{"formula": "α-quartz SiO2", "case": "rhenium replacing silicon (Re_Si), charge +1, spin 1, about C2 symmetry, nucleus: Si with 4 O at 1.59 to 1.66 Å, 3.24 Å from the atom with the most spin, mean of 2 alike", "xc": "r2SCAN on HSE06 geometries", "remark": "the isotropic part lacks core polarization", "Si-29 contact hyperfine constant [MHz]": -8.78, "axial component b of the ²⁹Si hyperfine tensor (A∥ = a + 2b) [MHz]": -1.05}
{"formula": "amorphous InGaZnO4 of low density (5.53 g/cm³)", "case": "O atom (bonded to 2 In and 1 Ga; 3.94 Å from the defect) at an O vacancy (charge 0; the missing O was bonded to 2 In and 2 Ga; nearest metals Ga at 1.8 Å, In at 1.9 Å, Ga at 2.4 Å, In at 2.6 Å and Ga at 3.4 Å)", "xc": "r2SCAN", "remark": "such values missed their lab check; a learned potential made the glass", "¹⁷O quadrupole coupling C_Q (eQV_zz/h) [MHz]": 5.17, "η (EFG)": 0.35}
{"formula": "Ru(CH2CHCHCH2)(CO)3* → Ru(CO)3* + CH2CHCHCH2* on CO-precovered Ru(0001) (7.5 CO/nm²)", "case": "in-plane cell area 1.59 nm²", "xc": "harmonic transition-state theory on RPBE//rev-vdW-DF2", "remark": "the saddle has no imaginary mode on a rigid slab; may be too fast, as any rise to the separated fragments isn't counted; the reactant is unbound in this method, so this means little", "log10 kf(200 °C) in s⁻¹": -5.1, "log10 kf(300 °C) in s⁻¹": -1.8, "log10 kf(400 °C) in s⁻¹": 0.6}
{"formula": "Rh", "sg": "Fm-3m", "case": "Cl-O pair (Cl on Rh's site and interstitial O), 108-site supercell, 3.10 Å apart, sharing no host neighbours, O beside 4 Rh", "xc": "RPBE on rescaled r2SCAN geometries", "remark": "not checked against measurements; the interaction reaches far, so further shells and periodic images may matter", "E_bind (> 0 attractive, < 0 repulsive) [eV]": 0.298}